Within PBEsol ΔSCF on r2SCAN+rVV10 geometries, a Cl atom (in Cl3Ti; bonded to Ti, and to Zr of the surface; Cl-Ti 2.36 Å, Cl-surface Zr 2.72 Å) of the adsorbed product of the step O-H* + TiCl4 → O-TiCl3* + HCl on ZrO2(-111) (monoclinic, hydroxylated, bridging OH at 4.5 nm⁻²) (surface coverage 0.75 nm⁻²) (remark: not checked against measurements; the product may have lower forms) is found to have a core-level Cl 2p3/2 binding-energy shift (relative to Cl bonded to Ti in gaseous TiCl4) of -2.12 eV.
A Cl atom (bonded to Ta; one of 5 alike) of intact adsorbed TaCl5 on Si(100)-(2×1), with one OH and one H on each dimer, and every OH on the same side of the row (coverage 0.85 per nm²) was studied in r2SCAN ΔSCF on r2SCAN+rVV10 geometries (remark: not checked against measurements; the surface is metastable, as it has a lower form), where its core-level Cl 2p3/2 binding-energy shift (relative to Cl bonded to Ta in gaseous TaCl5, a mean over 5 such atoms) equals -2.53 eV, its initial-state part of the Cl 2p3/2 shift (relative to Cl bonded to Ta in gaseous TaCl5, a mean over 5 such atoms) equals -1.06 eV and its final-state (screening) part of the Cl 2p3/2 shift (relative to Cl bonded to Ta in gaseous TaCl5, a mean over 5 such atoms) equals -1.47 eV.
A Cl atom (in AlCl2; bonded to Al; one of 2 alike) of the adsorbed product of the step AlCl3 → AlCl2* + Cl* on bare Ge(100), with buckled dimers (p(2×2)) (coverage 0.78 per nm²) was studied in HSE06 ΔSCF on r2SCAN+rVV10 geometries (remark: not checked against measurements; the product may have lower forms), where its core-level Cl 2p3/2 binding-energy shift (relative to Cl bonded to Al in gaseous AlCl3) equals -3.35 eV.
A Cl atom (bonded to Si of the surface) of reacted HCl (split into Cl (on Si) and H (on C)) on clean 4H-SiC(11-20) surface (surface coverage 0.93 nm⁻²) was studied in r2SCAN ΔSCF on r2SCAN+rVV10 geometries (remark: not checked against measurements; other products may be lower), where its core-level Cl 2p3/2 binding-energy shift (relative to Cl bonded to H in gaseous HCl) equals -3.33 eV, its initial-state part of the Cl 2p3/2 shift (relative to Cl bonded to H in gaseous HCl) equals -0.52 eV and its final-state (screening) part of the Cl 2p3/2 shift (relative to Cl bonded to H in gaseous HCl) equals -2.81 eV.
A Cl atom (bonded to Ta, and to Ti of the surface) of intact adsorbed TaCl5 on TiN(111), with a full layer of O in the places of the next N, and H on one O in three (coverage 1.08 per nm²) was studied in PBEsol ΔSCF on r2SCAN+rVV10 geometries (remark: not checked against measurements; an idealized termination; a bond of the surface opens), where its core-level Cl 2p3/2 binding-energy shift (relative to Cl bonded to Ta in gaseous TaCl5, a mean over 5 such atoms, after adding the adsorbate-free surface's work function) equals -2.87 eV.
Within PBEsol ΔSCF on r2SCAN+rVV10 geometries, a Cl atom (in Cl3Mo; bonded to Mo; accepting an H bond from O; one of 3 alike) of the adsorbed product of the step O-H* + O-MoCl4* → (O)2MoCl3* + HCl (earlier: MoCl5 binds at O-H and loses Cl as HCl) on amorphous SiO2 with 4.1 OH per nm² (coverage 0.69 per nm²) (remark: not checked against measurements; one small patch, and a learned potential made the glass; the surface is metastable, as it has a lower form; the product may have lower forms) is found to have a core-level Cl 2p3/2 binding-energy shift (relative to Cl bonded to H in gaseous HCl) of -2.51 eV.
Within r2SCAN ΔSCF on r2SCAN+rVV10 geometries, a Cl atom (bonded to W; Cl-W 2.27 Å) of intact adsorbed WOCl4 on clean α-Al2O3(0001) surface (surface coverage 0.73 nm⁻²) (remark: not checked against measurements; partly dissociated, with a bond stretched by over 18%; at best metastable, as a reacted form is lower; a bond of the surface opens; less sure, as electrons probably drifted into a level that the hole pulls down) is found to have a core-level Cl 2p3/2 binding-energy shift (relative to Cl bonded to W in gaseous WOCl4) of -1.23 eV and a final-state (screening) part of the Cl 2p3/2 shift (relative to Cl bonded to W in gaseous WOCl4) of -1.08 eV.
Within r2SCAN ΔSCF on r2SCAN+rVV10 geometries, a Cl atom (bonded to Al; accepting an H bond from O) of intact adsorbed AlMe2Cl on AlN(10-10), with one OH on each top Al and one H on each top N (coverage 1.08 per nm²) (remark: not checked against measurements; the surface is metastable, as it has a lower form) is found to have a core-level Cl 2p3/2 binding-energy shift (relative to Cl bonded to Al in gaseous AlMe2Cl) of -1.90 eV, an initial-state part of the Cl 2p3/2 shift (relative to Cl bonded to Al in gaseous AlMe2Cl) of -0.68 eV and a final-state (screening) part of the Cl 2p3/2 shift (relative to Cl bonded to Al in gaseous AlMe2Cl) of -1.22 eV.
Within r2SCAN ΔSCF on r2SCAN+rVV10 geometries, a Cl atom (bonded to W, and to Rh of the surface; one of 2 alike) of intact adsorbed WCl5 on uncovered (111) face of rhodium (surface coverage 1.01 nm⁻²) (remark: not checked against measurements; includes a rearrangement of the slab; may be in another magnetic state; at best metastable, as a reacted form is lower) is found to have a core-level Cl 2p3/2 binding-energy shift (relative to Cl bonded to H in gaseous HCl, after adding the adsorbate-free surface's work function) of -3.85 eV, an initial-state part of the Cl 2p3/2 shift (relative to Cl bonded to H in gaseous HCl, after adding the adsorbate-free surface's work function) of 0.87 eV and a final-state (screening) part of the Cl 2p3/2 shift (relative to Cl bonded to H in gaseous HCl, after adding the adsorbate-free surface's work function) of -4.72 eV.
A Cl atom (in CH3Cl2Si; bonded to Si, and to Hf of the surface) of reacted SiMeCl3 (split into CH3Cl2Si (on Hf and O) and Cl (on Hf)) on hydroxylated monoclinic HfO2(-111), with 2.3 terminal OH and 2.3 bridging OH per nm² (coverage 0.76 per nm²) was studied in r2SCAN ΔSCF on r2SCAN+rVV10 geometries (remark: not checked against measurements; other products may be lower), where its core-level Cl 2p3/2 binding-energy shift (relative to Cl bonded to Si in gaseous SiMeCl3) equals -1.14 eV, its initial-state part of the Cl 2p3/2 shift (relative to Cl bonded to Si in gaseous SiMeCl3) equals 0.19 eV and its final-state (screening) part of the Cl 2p3/2 shift (relative to Cl bonded to Si in gaseous SiMeCl3) equals -1.33 eV.
A Cl atom (bonded to Al) of intact adsorbed AlCl3 on uncovered (110) face of tungsten (surface coverage 0.88 nm⁻²) was studied in PBEsol ΔSCF on r2SCAN+rVV10 geometries (remark: not checked against measurements; at best metastable, as a reacted form is lower; a charge-transfer final state, so the main line may lie higher), where its core-level Cl 2p3/2 binding-energy shift (relative to Cl bonded to Al in gaseous AlCl3, after adding the adsorbate-free surface's work function) equals -2.96 eV.
A Cl atom (bonded to Ta; Cl-Ta 2.30 Å) of intact adsorbed TaCl5 on Mo(110), with half a layer of O in threefold hollows (2×1) (coverage 0.89 per nm²) was studied in PBEsol ΔSCF on r2SCAN+rVV10 geometries (remark: not checked against measurements; at best metastable, as a reacted form is lower; a charge-transfer final state, so the main line may lie higher), where its core-level Cl 2p3/2 binding-energy shift (relative to Cl bonded to Ta in gaseous TaCl5, a mean over 5 such atoms, after adding the adsorbate-free surface's work function) equals -2.08 eV.